Formula; Case; Method; Remark; Result
transition state for Al(CH3)3 + HOSiH2OSiH2OH → Al(OSiH2OSiH2OH)(CH3)2 + CH4 in the gas phase; "singlet path; path: direct proton transfer from the second OH; second reactant: a molecular model of a pair of neighbouring silanols; surface modeled: silica"; ωB97X-D3(BJ); -; "imaginary frequency magnitude 1170 cm-1; d(Al–H) of the additional bond between the reactants 1.82 angstrom; order of the additional aluminum-hydrogen bond between the two reacting species from Mayer analysis 0.15; d(C–H) of the additional bond between the reactants 1.53 angstrom; order of the additional carbon-hydrogen bond between the two reacting species from Mayer analysis 0.35; net charge of the first reactant fragment from Hirshfeld population analysis 0.00 e"
transition state of the gas-phase protolysis SiH3N(CH3)2 + CH3CH(CH3)OH → SiH2(N(CH3)2)(OCH(CH3)2) + H2; on the singlet surface; ωB97X-D3(BJ); -; "imaginary frequency magnitude 1236 cm-1; d(Si–H) of the additional bond between the reactants 1.91 angstrom; order of the additional silicon-hydrogen bond between the two reacting species from Mayer analysis 0.15; net charge of the first reactant fragment from Hirshfeld population analysis -0.13 e"
the transition state of the gas-phase ligand exchange Ti(CH3)2Cp2 + SiH3N(CH3)2 → Ti(N(CH3)2)(CH3)Cp2 + SiH3CH3; singlet path; ωB97X-D3(BJ); -; "imaginary frequency magnitude 213 cm-1; net charge of the first reactant fragment from Hirshfeld population analysis 0.08 e"
oxidative addition (OA) saddle point of the gas-phase reaction Pt(CH3)2(CO) + H2O → PtH(CH3)2(OH)(CO); on the singlet surface; ωB97X-D3(BJ); -; "imaginary frequency magnitude 790 cm-1; net charge of the first reactant fragment from Hirshfeld population analysis 0.21 e"
oxidative addition (OA) saddle point of the gas-phase reaction RuCl4 + HI → RuHCl4I; triplet channel; ωB97X-D3(BJ); spin-contaminated; "imaginary frequency magnitude 219 cm-1; d(Cl–I) of the additional bond between the reactants 3.04 angstrom; order of the additional chlorine-iodine bond between the two reacting species from Mayer analysis 0.21; net charge of the first reactant fragment from Hirshfeld population analysis -0.08 e; net spin population on the first reactant fragment 2.78"
transition state of the gas-phase ligand exchange Cu(acac)2 + SiH(CH3)3 → CuH(acac) + Si(CH3)3(OC(CH3)(CHC(CH3)(O))); "doublet path; acac: acetylacetonate"; ωB97X-D3(BJ); -; "imaginary frequency magnitude 132 cm-1; d(Cu–Si) of the additional bond between the reactants 2.75 angstrom; order of the additional copper-silicon bond between the two reacting species from Mayer analysis 0.29; net charge of the first reactant fragment from Hirshfeld population analysis 0.10 e; net spin population on the first reactant fragment 0.88"
first-order saddle point on the gas-phase ligand-exchange pathway from MoF6 + In(CH3)3 to Mo(CH3)F5 + In(CH3)2F; on the singlet surface; ωB97X-V; -; "imaginary frequency magnitude 122 cm-1; net charge of the first reactant fragment from Hirshfeld population analysis -0.03 e"